Relaxed structures from a DFT study of Si on C's site at the threading edge (a-type) dislocation in SiC (P63mc)

They can include metastable forms and reference structures, such as a clean host or a free molecule. Learned potentials proposed many of the starting structures, and made any amorphous part.

The defect in the dipole's cell (C239Si241, charge -1, net moment 1 μB), relaxed in r2SCAN:
480
Lattice="13.9724 -16.1839 0.0157 16.7774 16.1839 -0.0009 0 0 10.0766" pbc="T T T"
Si 19.743 -5.724 0.019
Si 22.873 -5.71 0.017
Si 3.003 -3.28 0.005
Si 8.892 -3.328 0.01
Si 11.84 -3.194 0.011
Si 14.882 -3.141 0.012
Si 18.014 -3.043 0.019
Si 24.571 -3.035 0.014
Si 9.932 -0.517 0.007
Si 12.946 -0.441 0.009
Si 16.003 -0.382 0.02
Si 26.522 -0.395 0.021
Si 23.385 -0.274 0.022
Si 4.059 2.112 0.013
Si 7.652 2.108 0.024
Si 10.85 2.25 0.003
Si 9.012 4.927 0.002
Si 16.81 13.04 0.001
Si 13.747 13.081 -0.001
Si 4.795 -0.779 0.079
Si 7.097 -0.798 0.111
Si 19.127 -0.263 0.099
C 5.947 -3.483 1.849
C 19.757 2.52 1.838
C 14.863 -13.965 1.9
C 13.508 -11.271 1.897
C 16.639 -11.309 1.908
C 10.445 -11.243 1.886
C 9 -8.594 1.882
C 12.04 -8.601 1.892
C 15.117 -8.587 1.901
C 18.234 -8.554 1.908
C 21.331 -8.516 1.912
C 7.477 -6.015 1.876
C 10.494 -5.959 1.888
C 13.519 -5.904 1.897
C 16.603 -5.844 1.903
C 19.748 -5.696 1.917
C 22.879 -5.697 1.916
C 8.888 -3.356 1.887
C 3.015 -3.277 1.887
C 11.832 -3.22 1.898
C 14.858 -3.167 1.903
C 17.975 -3.058 1.913
C 24.617 -3.057 1.91
C 21.346 -2.823 1.877
C 4.661 -0.694 1.926
C 7.262 -0.747 1.943
C 1.837 -0.497 1.875
C 10.006 -0.535 1.886
C 12.933 -0.453 1.892
C 15.914 -0.401 1.899
C 26.569 -0.406 1.906
C 29.607 -0.444 1.898
C 23.54 -0.288 1.887
C 18.851 -0.178 1.895
C 4.125 2.093 1.897
C 7.518 2.067 1.907
C 10.777 2.226 1.895
C 13.876 2.3 1.885
C 25.533 2.326 1.876
C 28.54 2.257 1.891
C 16.855 2.386 1.867
C 22.625 2.493 1.85
C 5.827 4.826 1.895
C 8.979 4.903 1.902
C 12.103 4.986 1.892
C 15.164 5.031 1.881
C 24.206 5.028 1.873
C 18.172 5.077 1.87
C 21.189 5.113 1.869
C 22.722 7.636 1.874
C 10.463 7.699 1.895
C 13.564 7.701 1.887
C 16.617 7.701 1.88
C 19.653 7.675 1.874
C 21.195 10.203 1.873
C 18.175 10.317 1.881
C 12.053 10.399 1.889
C 15.139 10.371 1.885
C 16.817 13.025 1.887
C 13.767 13.063 1.89
Si 21.673 -0.823 2.327
Si 13.23 -14.859 2.526
Si 11.934 -12.157 2.524
Si 15.03 -12.181 2.523
Si 10.504 -9.487 2.523
Si 13.568 -9.491 2.526
Si 16.674 -9.487 2.527
Si 19.791 -9.492 2.527
Si 8.995 -6.862 2.522
Si 5.942 -6.833 2.519
Si 12.022 -6.834 2.525
Si 15.086 -6.784 2.528
Si 18.206 -6.695 2.531
Si 21.314 -6.639 2.533
Si 4.441 -4.264 2.515
Si 7.444 -4.3 2.516
Si 10.405 -4.207 2.524
Si 13.392 -4.117 2.527
Si 16.482 -4.034 2.531
Si 26.129 -3.994 2.534
Si 19.689 -3.787 2.54
Si 22.924 -3.823 2.534
Si 5.957 -1.786 2.512
Si 8.703 -1.607 2.524
Si 3.182 -1.517 2.533
Si 11.543 -1.432 2.523
Si 14.515 -1.375 2.524
Si 17.594 -1.26 2.525
Si 24.932 -1.28 2.531
Si 28.021 -1.344 2.531
Si 5.75 0.951 2.466
Si 9.293 1.195 2.506
Si 2.387 1.251 2.504
Si 12.437 1.325 2.515
Si 15.472 1.38 2.513
Si 26.952 1.364 2.525
Si 18.4 1.49 2.491
Si 21.171 1.527 2.463
Si 23.978 1.469 2.505
Si 4.222 3.915 2.501
Si 7.428 3.906 2.502
Si 10.596 4.031 2.511
Si 13.685 4.089 2.514
Si 16.707 4.137 2.508
Si 25.667 4.084 2.517
Si 19.701 4.223 2.505
Si 22.668 4.202 2.509
Si 8.926 6.745 2.516
Si 12.031 6.792 2.517
Si 15.102 6.801 2.515
Si 18.136 6.811 2.513
Si 21.182 6.822 2.516
Si 24.235 6.756 2.516
Si 19.662 9.396 2.518
Si 10.463 9.533 2.519
Si 13.582 9.487 2.517
Si 16.639 9.456 2.517
Si 15.255 12.142 2.518
Si 18.263 12.065 2.52
Si 17.069 14.8 2.516
C 5.945 -1.873 4.329
C 21.189 1.553 4.346
C 13.278 -14.865 4.427
C 11.955 -12.165 4.42
C 15.046 -12.187 4.424
C 10.512 -9.493 4.414
C 13.573 -9.499 4.422
C 16.676 -9.495 4.43
C 19.792 -9.509 4.437
C 8.996 -6.874 4.405
C 5.939 -6.841 4.4
C 12.019 -6.847 4.417
C 15.076 -6.797 4.428
C 18.196 -6.721 4.438
C 21.313 -6.658 4.441
C 4.435 -4.291 4.387
C 7.444 -4.33 4.392
C 10.398 -4.235 4.407
C 13.365 -4.136 4.422
C 16.45 -4.056 4.435
C 26.147 -3.998 4.436
C 8.731 -1.686 4.404
C 3.226 -1.539 4.407
C 11.503 -1.461 4.418
C 14.468 -1.401 4.42
C 28.069 -1.357 4.426
C 17.516 -1.311 4.422
C 24.979 -1.287 4.426
C 5.678 1.043 4.415
C 9.261 1.187 4.424
C 2.422 1.254 4.417
C 12.382 1.312 4.42
C 15.414 1.363 4.415
C 27.004 1.357 4.42
C 18.344 1.507 4.399
C 24.05 1.489 4.402
C 4.224 3.923 4.412
C 7.417 3.879 4.416
C 10.58 4.017 4.416
C 13.662 4.074 4.414
C 16.687 4.127 4.406
C 25.689 4.084 4.411
C 19.691 4.219 4.387
C 22.676 4.203 4.389
C 8.92 6.727 4.42
C 12.025 6.781 4.417
C 15.096 6.792 4.41
C 18.13 6.805 4.399
C 21.178 6.819 4.394
C 24.237 6.753 4.402
C 16.644 9.45 4.406
C 19.659 9.387 4.397
C 10.465 9.52 4.424
C 13.587 9.481 4.415
C 15.278 12.133 4.411
C 18.28 12.056 4.4
C 17.118 14.783 4.412
C 19.657 -3.853 4.453
C 22.926 -3.847 4.45
Si 21.265 -0.527 4.537
Si 14.891 -13.972 5.047
Si 13.519 -11.28 5.044
Si 16.642 -11.315 5.041
Si 10.456 -11.249 5.043
Si 8.998 -8.606 5.041
Si 12.041 -8.61 5.044
Si 15.115 -8.594 5.045
Si 18.23 -8.568 5.047
Si 21.33 -8.529 5.049
Si 7.472 -6.035 5.041
Si 10.487 -5.978 5.044
Si 13.507 -5.914 5.046
Si 19.729 -5.73 5.049
Si 5.943 -3.528 5.047
Si 8.879 -3.414 5.049
Si 3.04 -3.293 5.034
Si 11.804 -3.238 5.044
Si 14.823 -3.175 5.046
Si 4.778 -0.712 5.002
Si 12.885 -0.471 5.049
Si 15.884 -0.414 5.044
Si 26.617 -0.409 5.049
Si 18.863 -0.199 5.024
Si 7.509 2.026 5.039
Si 4.121 2.107 5.022
Si 10.755 2.216 5.039
Si 28.572 2.245 5.048
Si 13.849 2.278 5.041
Si 25.566 2.324 5.048
Si 16.834 2.357 5.044
Si 19.758 2.475 5.015
Si 22.624 2.459 5.01
Si 5.825 4.814 5.032
Si 8.972 4.879 5.029
Si 12.095 4.97 5.034
Si 15.156 5.012 5.035
Si 24.206 5.015 5.035
Si 18.167 5.059 5.029
Si 21.184 5.091 5.023
Si 22.717 7.623 5.036
Si 10.463 7.684 5.034
Si 13.565 7.692 5.035
Si 16.618 7.69 5.034
Si 19.65 7.662 5.033
Si 21.191 10.187 5.038
Si 18.184 10.308 5.034
Si 12.06 10.396 5.038
Si 15.15 10.363 5.036
Si 16.848 13.015 5.036
Si 13.796 13.059 5.036
Si 16.59 -5.853 5.05
Si 22.882 -5.712 5.052
Si 17.936 -3.061 5.055
Si 24.629 -3.045 5.055
Si 21.281 -2.942 5.115
Si 7.244 -1.004 5.094
Si 9.946 -0.555 5.066
Si 1.914 -0.508 5.057
Si 29.664 -0.453 5.055
Si 23.604 -0.213 5.079
C 14.878 -13.965 6.942
C 13.512 -11.267 6.934
C 16.634 -11.305 6.937
C 10.451 -11.24 6.928
C 9.005 -8.58 6.921
C 12.04 -8.593 6.931
C 15.115 -8.585 6.939
C 18.232 -8.571 6.947
C 21.332 -8.532 6.949
C 7.479 -6.002 6.916
C 10.487 -5.945 6.925
C 13.512 -5.896 6.936
C 16.601 -5.849 6.947
C 5.946 -3.502 6.908
C 3.035 -3.287 6.904
C 8.859 -3.347 6.915
C 11.8 -3.215 6.929
C 14.84 -3.165 6.938
C 5.123 -0.787 6.876
C 6.761 -0.807 6.891
C 2.039 -0.511 6.939
C 9.791 -0.542 6.943
C 12.85 -0.462 6.936
C 29.692 -0.45 6.942
C 15.881 -0.414 6.931
C 26.625 -0.411 6.938
C 18.884 -0.316 6.919
C 4.116 2.115 6.926
C 7.586 2.097 6.936
C 10.793 2.236 6.935
C 13.873 2.294 6.931
C 16.868 2.35 6.927
C 25.545 2.314 6.932
C 28.56 2.253 6.937
C 19.761 2.545 6.887
C 22.64 2.533 6.88
C 5.834 4.806 6.933
C 8.996 4.912 6.924
C 12.11 4.991 6.926
C 15.169 5.026 6.922
C 18.17 5.095 6.908
C 24.213 5.051 6.913
C 21.188 5.156 6.892
C 10.468 7.697 6.93
C 13.568 7.706 6.926
C 16.618 7.713 6.917
C 19.649 7.696 6.909
C 22.724 7.662 6.912
C 21.193 10.214 6.911
C 18.181 10.328 6.914
C 12.052 10.405 6.932
C 15.146 10.381 6.924
C 16.847 13.028 6.919
C 13.782 13.068 6.925
C 19.739 -5.734 6.952
C 22.873 -5.713 6.954
C 17.971 -3.075 6.952
C 24.602 -3.053 6.95
C 21.285 -2.882 7.008
C 23.614 -0.312 6.956
Si 4.571 -2.498 7.546
Si 18.266 3.357 7.549
Si 21.201 3.457 7.541
Si 16.531 -13.107 7.569
Si 13.37 -13.045 7.568
Si 11.997 -10.364 7.565
Si 15.088 -10.386 7.566
Si 18.232 -10.423 7.568
Si 8.968 -10.316 7.561
Si 7.486 -7.718 7.56
Si 10.52 -7.701 7.563
Si 13.565 -7.686 7.565
Si 16.657 -7.665 7.568
Si 19.771 -7.597 7.571
Si 22.875 -7.567 7.572
Si 5.951 -5.187 7.562
Si 8.955 -5.094 7.567
Si 11.959 -5 7.564
Si 15.012 -4.96 7.567
Si 18.118 -4.88 7.571
Si 24.486 -4.85 7.572
Si 21.298 -4.763 7.591
Si 7.331 -2.543 7.569
Si 10.234 -2.325 7.566
Si 13.242 -2.251 7.565
Si 16.307 -2.193 7.569
Si 26.261 -2.182 7.571
Si 19.465 -2.055 7.584
Si 23.082 -2.065 7.577
Si 3.756 0.341 7.567
Si 8.079 0.341 7.586
Si 0.569 0.447 7.56
Si 11.223 0.457 7.57
Si 14.283 0.512 7.568
Si 28.227 0.485 7.571
Si 17.284 0.579 7.575
Si 25.197 0.554 7.586
Si 22.342 0.84 7.551
Si 20.101 0.854 7.557
Si 5.845 2.934 7.57
Si 9.128 3.101 7.558
Si 12.282 3.197 7.559
Si 15.328 3.247 7.561
Si 27.091 3.182 7.568
Si 24.137 3.318 7.552
Si 7.391 5.789 7.555
Si 10.523 5.874 7.554
Si 13.621 5.917 7.555
Si 22.717 5.945 7.555
Si 16.653 5.957 7.553
Si 19.665 5.975 7.552
Si 21.188 8.5 7.556
Si 12.023 8.605 7.556
Si 15.103 8.607 7.555
Si 18.145 8.581 7.554
Si 19.724 11.151 7.555
Si 13.635 11.288 7.555
Si 16.704 11.257 7.555
Si 18.421 13.898 7.555
Si 15.383 13.96 7.554
C 8.96 -10.308 9.443
C 7.491 -7.7 9.441
C 5.956 -5.155 9.434
C 4.514 -2.483 9.428
C 7.388 -2.501 9.438
C 3.567 0.371 9.435
C 8.271 0.381 9.444
C 17.419 0.609 9.447
C 20.409 0.861 9.435
C 22.049 0.851 9.433
C 15.364 3.27 9.444
C 24.111 3.325 9.422
C 18.302 3.373 9.417
C 21.207 3.512 9.406
C 16.664 5.968 9.439
C 19.668 5.999 9.431
C 22.723 5.966 9.432
C 21.194 8.515 9.437
C 15.101 8.617 9.448
C 18.141 8.592 9.441
C 19.711 11.159 9.444
C 16.688 11.269 9.449
C 18.372 13.912 9.446
C 15.336 13.97 9.45
C 14.443 -15.722 9.459
C 16.503 -13.097 9.473
C 13.335 -13.033 9.462
C 11.987 -10.354 9.456
C 15.079 -10.378 9.467
C 18.232 -10.424 9.475
C 10.522 -7.692 9.452
C 13.568 -7.675 9.462
C 16.662 -7.66 9.47
C 19.771 -7.589 9.478
C 22.875 -7.562 9.478
C 8.972 -5.075 9.45
C 11.975 -4.983 9.459
C 15.031 -4.947 9.465
C 18.134 -4.87 9.474
C 21.302 -4.767 9.488
C 24.474 -4.845 9.473
C 10.284 -2.3 9.455
C 13.292 -2.234 9.462
C 16.362 -2.18 9.471
C 26.214 -2.175 9.471
C 19.543 -2.06 9.494
C 23.029 -2.069 9.475
C 11.327 0.482 9.451
C 14.369 0.534 9.456
C 28.145 0.496 9.462
C 25.072 0.571 9.466
C 5.849 2.894 9.468
C 9.157 3.119 9.466
C 12.317 3.216 9.456
C 27.058 3.195 9.45
C 7.391 5.791 9.462
C 10.533 5.886 9.46
C 13.632 5.931 9.45
C 12.021 8.614 9.455
C 13.619 11.297 9.452
Si 14.828 -13.959 10.086
Si 13.493 -11.259 10.084
Si 16.619 -11.298 10.088
Si 10.431 -11.231 10.08
Si 8.998 -8.573 10.08
Si 12.037 -8.584 10.082
Si 15.113 -8.575 10.085
Si 18.233 -8.561 10.087
Si 21.332 -8.522 10.09
Si 7.48 -5.98 10.08
Si 10.497 -5.936 10.083
Si 13.526 -5.881 10.084
Si 16.615 -5.831 10.085
Si 5.946 -3.439 10.064
Si 21.293 -2.882 10.071
Si 1.907 -0.498 10.07
Si 29.606 -0.439 10.089
Si 13.934 2.309 10.076
Si 25.486 2.328 10.077
Si 28.508 2.262 10.084
Si 16.934 2.365 10.069
Si 19.823 2.542 10.059
Si 22.582 2.529 10.068
Si 5.835 4.807 10.072
Si 12.132 5.003 10.075
Si 15.191 5.037 10.072
Si 24.194 5.048 10.073
Si 18.193 5.096 10.07
Si 21.191 5.172 10.076
Si 10.474 7.706 10.075
Si 13.573 7.715 10.073
Si 16.623 7.716 10.073
Si 19.653 7.707 10.075
Si 22.727 7.671 10.076
Si 21.198 10.234 10.076
Si 18.171 10.331 10.076
Si 12.043 10.415 10.073
Si 15.135 10.388 10.074

The defect in the dipole's cell (C239Si241, charge -1, net moment 1 μB), relaxed in r2SCAN:
480
Lattice="13.9724 -16.1839 0.0157 16.7774 16.1839 -0.0009 0 0 10.0766" pbc="T T T"
Si 8.996 -8.571 0.009
Si 7.486 -5.973 0.007
Si 3.009 -3.269 0.008
Si 8.904 -3.329 0.01
Si 11.853 -3.198 0.008
Si 24.58 -3.058 0.019
Si 18.043 -3.043 0.009
Si 21.349 -2.94 0.012
Si 9.943 -0.523 0.005
Si 26.506 -0.405 0.015
Si 23.353 -0.302 0.033
Si 4.046 2.11 0.01
Si 7.649 2.097 0.021
Si 25.448 2.308 0.02
Si 28.48 2.254 0.012
Si 24.182 5.054 0.01
Si 21.185 5.201 0.017
Si 19.651 7.728 0.005
Si 22.728 7.686 0.007
Si 21.202 10.248 0.004
Si 18.172 10.347 0.003
Si 16.811 13.047 0.002
Si 13.747 13.079 0.001
Si 4.805 -0.772 0.077
Si 7.109 -0.801 0.112
Si 19.122 -0.24 0.056
C 19.692 2.646 1.818
C 14.838 -13.965 1.902
C 10.417 -11.256 1.895
C 13.489 -11.276 1.9
C 16.625 -11.312 1.908
C 8.997 -8.592 1.887
C 12.034 -8.607 1.895
C 15.115 -8.588 1.901
C 18.234 -8.567 1.906
C 21.335 -8.553 1.907
C 7.486 -6.006 1.878
C 10.503 -5.962 1.889
C 13.529 -5.906 1.896
C 16.621 -5.843 1.898
C 22.928 -5.813 1.901
C 19.767 -5.736 1.913
C 5.958 -3.472 1.851
C 8.906 -3.362 1.886
C 3.024 -3.262 1.889
C 11.849 -3.224 1.896
C 14.881 -3.164 1.898
C 21.472 -3.068 1.893
C 24.635 -3.097 1.915
C 18.019 -3.037 1.906
C 7.287 -0.757 1.938
C 4.674 -0.682 1.926
C 1.839 -0.491 1.875
C 10.02 -0.544 1.883
C 12.941 -0.454 1.883
C 15.911 -0.386 1.873
C 26.566 -0.417 1.897
C 29.602 -0.442 1.898
C 23.514 -0.342 1.896
C 18.793 -0.082 1.888
C 4.104 2.097 1.896
C 7.505 2.056 1.903
C 10.776 2.212 1.891
C 28.502 2.249 1.899
C 13.876 2.299 1.879
C 25.466 2.295 1.903
C 16.818 2.434 1.856
C 22.588 2.502 1.869
C 5.818 4.812 1.892
C 8.979 4.879 1.899
C 12.108 4.966 1.888
C 15.153 5.048 1.878
C 24.191 5.036 1.883
C 18.145 5.139 1.872
C 21.184 5.152 1.881
C 10.481 7.649 1.89
C 13.566 7.697 1.886
C 16.609 7.73 1.882
C 19.652 7.702 1.881
C 22.727 7.657 1.881
C 21.202 10.221 1.877
C 18.179 10.336 1.884
C 12.065 10.376 1.89
C 15.142 10.38 1.886
C 16.822 13.035 1.889
C 13.774 13.061 1.891
Si 13.2 -14.859 2.53
Si 11.909 -12.164 2.529
Si 15.012 -12.183 2.525
Si 10.494 -9.496 2.528
Si 13.562 -9.494 2.527
Si 16.67 -9.492 2.526
Si 19.79 -9.512 2.525
Si 9.001 -6.859 2.526
Si 5.949 -6.815 2.525
Si 12.029 -6.839 2.526
Si 15.097 -6.783 2.525
Si 18.22 -6.711 2.527
Si 21.336 -6.693 2.53
Si 7.455 -4.293 2.517
Si 4.45 -4.247 2.517
Si 10.42 -4.211 2.523
Si 13.411 -4.119 2.524
Si 16.515 -4.03 2.527
Si 22.999 -4.01 2.542
Si 26.151 -4.016 2.539
Si 19.754 -3.849 2.549
Si 5.972 -1.773 2.512
Si 8.719 -1.617 2.522
Si 3.191 -1.502 2.535
Si 11.554 -1.437 2.519
Si 14.518 -1.371 2.514
Si 24.963 -1.303 2.54
Si 28.022 -1.345 2.534
Si 17.536 -1.244 2.513
Si 5.717 0.971 2.469
Si 9.287 1.178 2.503
Si 2.366 1.257 2.506
Si 12.439 1.32 2.51
Si 15.468 1.395 2.507
Si 23.883 1.426 2.542
Si 26.905 1.352 2.534
Si 18.357 1.629 2.482
Si 4.207 3.913 2.5
Si 7.421 3.893 2.499
Si 10.597 4.015 2.508
Si 13.687 4.087 2.51
Si 25.632 4.065 2.529
Si 16.693 4.184 2.508
Si 22.654 4.228 2.531
Si 19.671 4.318 2.516
Si 8.934 6.714 2.514
Si 12.044 6.766 2.515
Si 15.102 6.815 2.515
Si 24.231 6.765 2.527
Si 18.125 6.858 2.52
Si 21.184 6.859 2.527
Si 19.666 9.421 2.523
Si 10.497 9.463 2.517
Si 13.593 9.481 2.518
Si 16.641 9.477 2.52
Si 15.262 12.149 2.521
Si 18.27 12.083 2.523
Si 17.069 14.809 2.518
Si 22.035 -1.366 2.627
Si 21.082 1.844 2.668
Si 20.24 -0.245 3.086
C 5.955 -1.86 4.329
C 13.235 -14.862 4.429
C 11.928 -12.17 4.424
C 15.028 -12.186 4.425
C 10.5 -9.505 4.419
C 13.569 -9.501 4.423
C 16.675 -9.495 4.428
C 19.791 -9.526 4.434
C 9.001 -6.872 4.409
C 12.026 -6.852 4.417
C 5.947 -6.819 4.405
C 15.09 -6.793 4.426
C 18.217 -6.715 4.434
C 21.329 -6.699 4.438
C 4.444 -4.274 4.389
C 7.455 -4.322 4.393
C 10.414 -4.239 4.406
C 13.384 -4.135 4.419
C 16.484 -4.044 4.429
C 26.171 -4.017 4.438
C 19.734 -3.818 4.449
C 8.747 -1.695 4.402
C 3.234 -1.522 4.409
C 11.514 -1.463 4.414
C 14.472 -1.391 4.411
C 28.078 -1.353 4.43
C 17.486 -1.277 4.409
C 25.029 -1.287 4.431
C 5.654 1.056 4.415
C 9.267 1.178 4.421
C 2.398 1.262 4.417
C 12.405 1.31 4.415
C 15.472 1.38 4.409
C 23.801 1.43 4.429
C 26.913 1.352 4.428
C 18.454 1.622 4.399
C 4.21 3.923 4.411
C 7.413 3.866 4.414
C 10.586 4.004 4.412
C 13.676 4.071 4.41
C 25.641 4.059 4.423
C 16.692 4.165 4.404
C 22.648 4.232 4.405
C 19.691 4.3 4.393
C 8.927 6.702 4.417
C 12.043 6.754 4.415
C 15.103 6.803 4.41
C 18.13 6.841 4.404
C 24.23 6.759 4.413
C 21.181 6.869 4.404
C 19.663 9.415 4.401
C 10.503 9.455 4.422
C 13.603 9.473 4.415
C 16.651 9.468 4.408
C 15.288 12.139 4.412
C 18.288 12.075 4.402
C 17.121 14.795 4.413
C 23.003 -4.016 4.451
C 22.106 -1.338 4.461
Si 14.86 -13.969 5.048
Si 10.424 -11.268 5.05
Si 13.499 -11.284 5.046
Si 16.63 -11.315 5.04
Si 8.995 -8.605 5.047
Si 12.035 -8.618 5.046
Si 15.115 -8.595 5.044
Si 18.236 -8.571 5.044
Si 21.333 -8.555 5.046
Si 7.482 -6.025 5.045
Si 10.497 -5.98 5.045
Si 13.519 -5.916 5.044
Si 16.611 -5.848 5.045
Si 19.765 -5.723 5.043
Si 5.954 -3.517 5.048
Si 8.895 -3.417 5.049
Si 3.048 -3.276 5.036
Si 11.819 -3.239 5.041
Si 14.846 -3.169 5.038
Si 24.64 -3.072 5.044
Si 17.981 -3.038 5.042
Si 4.789 -0.698 5.003
Si 12.892 -0.472 5.044
Si 15.887 -0.407 5.037
Si 18.851 -0.139 4.952
Si 7.501 2.017 5.038
Si 4.101 2.113 5.022
Si 10.764 2.207 5.035
Si 13.877 2.281 5.034
Si 16.886 2.41 5.042
Si 5.818 4.803 5.029
Si 8.974 4.861 5.025
Si 12.105 4.954 5.031
Si 15.158 5.028 5.034
Si 18.163 5.1 5.04
Si 21.179 5.152 5.037
Si 10.483 7.645 5.033
Si 22.722 7.649 5.045
Si 13.571 7.688 5.035
Si 16.618 7.713 5.037
Si 19.649 7.695 5.041
Si 21.198 10.206 5.042
Si 18.187 10.329 5.038
Si 12.074 10.377 5.037
Si 15.155 10.372 5.038
Si 16.852 13.027 5.038
Si 13.803 13.059 5.036
Si 22.924 -5.801 5.055
Si 21.494 -2.939 5.083
Si 7.264 -1.018 5.099
Si 9.956 -0.561 5.063
Si 1.913 -0.5 5.058
Si 29.658 -0.452 5.057
Si 23.515 -0.373 5.055
Si 26.611 -0.424 5.053
Si 28.513 2.241 5.051
Si 25.429 2.291 5.053
Si 22.406 2.51 5.078
Si 19.928 2.584 5.051
Si 24.184 5.018 5.052
C 14.857 -13.966 6.942
C 13.497 -11.271 6.936
C 16.623 -11.308 6.936
C 10.431 -11.249 6.935
C 9.004 -8.577 6.927
C 12.037 -8.598 6.933
C 15.114 -8.587 6.938
C 18.234 -8.578 6.943
C 21.335 -8.556 6.945
C 7.486 -5.994 6.919
C 10.495 -5.945 6.927
C 13.521 -5.898 6.934
C 16.616 -5.847 6.942
C 19.756 -5.745 6.944
C 5.954 -3.495 6.909
C 3.041 -3.275 6.906
C 8.87 -3.348 6.915
C 11.814 -3.217 6.926
C 14.86 -3.163 6.931
C 18.004 -3.065 6.943
C 24.605 -3.068 6.946
C 5.131 -0.781 6.877
C 6.77 -0.806 6.89
C 2.036 -0.505 6.94
C 9.801 -0.547 6.94
C 12.864 -0.464 6.93
C 15.9 -0.409 6.923
C 26.609 -0.417 6.946
C 29.682 -0.448 6.945
C 18.95 -0.312 6.853
C 23.571 -0.334 6.942
C 4.103 2.115 6.925
C 7.585 2.089 6.935
C 10.799 2.227 6.93
C 28.529 2.247 6.939
C 13.884 2.292 6.923
C 25.499 2.3 6.936
C 16.879 2.364 6.92
C 19.754 2.586 6.924
C 22.621 2.557 6.934
C 5.829 4.794 6.931
C 8.997 4.895 6.921
C 12.116 4.979 6.923
C 15.17 5.033 6.921
C 18.163 5.124 6.915
C 24.202 5.059 6.929
C 21.182 5.182 6.909
C 10.477 7.67 6.929
C 13.572 7.702 6.925
C 16.616 7.73 6.92
C 19.648 7.718 6.916
C 22.725 7.678 6.92
C 21.198 10.229 6.915
C 18.183 10.343 6.918
C 12.06 10.392 6.931
C 15.149 10.387 6.925
C 16.849 13.037 6.921
C 13.783 13.068 6.926
C 22.89 -5.758 6.955
C 21.328 -2.895 6.981
Si 4.579 -2.49 7.547
Si 17.314 0.585 7.538
Si 20.116 0.888 7.543
Si 16.515 -13.11 7.569
Si 13.344 -13.05 7.569
Si 11.982 -10.371 7.567
Si 15.077 -10.39 7.565
Si 18.226 -10.431 7.566
Si 8.958 -10.313 7.57
Si 7.49 -7.709 7.567
Si 10.52 -7.702 7.567
Si 13.565 -7.69 7.565
Si 16.662 -7.668 7.565
Si 19.779 -7.611 7.564
Si 5.958 -5.179 7.565
Si 8.964 -5.093 7.569
Si 11.969 -5.002 7.563
Si 15.026 -4.962 7.561
Si 18.14 -4.88 7.561
Si 24.492 -4.868 7.567
Si 21.321 -4.783 7.571
Si 7.342 -2.543 7.571
Si 10.247 -2.328 7.564
Si 13.257 -2.253 7.559
Si 16.332 -2.193 7.558
Si 26.255 -2.191 7.569
Si 19.524 -2.061 7.553
Si 23.083 -2.082 7.573
Si 3.754 0.342 7.567
Si 8.088 0.337 7.585
Si 0.558 0.447 7.562
Si 11.233 0.451 7.566
Si 14.296 0.513 7.558
Si 25.158 0.533 7.579
Si 28.207 0.478 7.574
Si 22.335 0.846 7.556
Si 5.837 2.927 7.568
Si 9.129 3.09 7.555
Si 12.288 3.188 7.553
Si 27.055 3.168 7.568
Si 15.331 3.253 7.552
Si 24.121 3.327 7.576
Si 18.257 3.389 7.553
Si 21.193 3.49 7.585
Si 7.39 5.77 7.551
Si 10.527 5.854 7.552
Si 13.62 5.915 7.553
Si 16.646 5.976 7.556
Si 19.66 6.001 7.562
Si 22.713 5.963 7.568
Si 21.189 8.516 7.562
Si 8.91 8.584 7.555
Si 12.025 8.593 7.554
Si 15.1 8.615 7.556
Si 18.143 8.599 7.558
Si 19.728 11.164 7.558
Si 13.635 11.288 7.555
Si 16.704 11.268 7.557
Si 18.423 13.906 7.557
Si 15.38 13.963 7.556
C 7.493 -7.692 9.446
C 5.963 -5.148 9.437
C 4.523 -2.476 9.43
C 7.399 -2.502 9.437
C 3.566 0.37 9.435
C 8.282 0.376 9.441
C 11.337 0.475 9.446
C 14.377 0.535 9.445
C 17.433 0.611 9.429
C 20.4 0.889 9.447
C 15.359 3.278 9.435
C 24.09 3.328 9.448
C 18.286 3.404 9.417
C 21.2 3.539 9.435
C 13.628 5.929 9.447
C 16.653 5.987 9.44
C 19.662 6.02 9.44
C 22.719 5.982 9.443
C 21.195 8.53 9.443
C 15.096 8.624 9.448
C 18.139 8.608 9.446
C 19.715 11.17 9.447
C 18.375 13.917 9.448
C 14.436 -15.723 9.46
C 16.487 -13.101 9.473
C 13.312 -13.039 9.465
C 11.97 -10.361 9.46
C 15.067 -10.382 9.467
C 18.226 -10.434 9.473
C 8.949 -10.306 9.451
C 10.522 -7.693 9.454
C 13.567 -7.679 9.462
C 16.666 -7.664 9.467
C 19.778 -7.608 9.473
C 8.981 -5.075 9.451
C 11.984 -4.986 9.458
C 15.042 -4.95 9.461
C 18.153 -4.873 9.468
C 24.48 -4.866 9.47
C 21.322 -4.8 9.472
C 10.297 -2.304 9.453
C 13.307 -2.237 9.457
C 16.381 -2.18 9.461
C 26.212 -2.187 9.471
C 19.577 -2.053 9.498
C 23.036 -2.095 9.481
C 28.131 0.491 9.464
C 25.038 0.551 9.47
C 22.035 0.847 9.45
C 5.841 2.884 9.465
C 9.158 3.105 9.462
C 12.321 3.206 9.451
C 27.023 3.182 9.459
C 7.39 5.768 9.458
C 10.535 5.863 9.455
C 8.91 8.582 9.455
C 12.021 8.6 9.453
C 13.618 11.295 9.452
C 16.688 11.278 9.45
C 15.335 13.971 9.451
Si 14.808 -13.961 10.088
Si 13.477 -11.265 10.086
Si 16.608 -11.303 10.087
Si 10.41 -11.242 10.087
Si 12.032 -8.59 10.084
Si 15.112 -8.578 10.084
Si 18.235 -8.572 10.084
Si 21.335 -8.549 10.085
Si 10.505 -5.937 10.084
Si 13.534 -5.884 10.082
Si 16.629 -5.833 10.08
Si 22.893 -5.758 10.083
Si 19.76 -5.745 10.088
Si 5.954 -3.433 10.066
Si 14.899 -3.143 10.082
Si 1.905 -0.494 10.07
Si 12.954 -0.443 10.077
Si 16.004 -0.38 10.068
Si 29.597 -0.439 10.09
Si 10.852 2.24 10.076
Si 13.935 2.308 10.069
Si 16.928 2.387 10.054
Si 22.555 2.528 10.082
Si 19.807 2.581 10.059
Si 5.829 4.793 10.069
Si 9.012 4.908 10.075
Si 12.134 4.991 10.072
Si 15.186 5.047 10.069
Si 18.18 5.127 10.074
Si 10.482 7.677 10.071
Si 13.573 7.712 10.073
Si 16.618 7.734 10.076
Si 12.049 10.401 10.073
Si 15.135 10.395 10.076
